DFT-r2SCAN gives a P$_{\mathrm{O}}$ center (site 3 of 3) in monoclinic SrTeO$_3$ (strontium tellurite) (P2$_1$/c) (1 out of 24) an energy of substitution of 5.16 eV.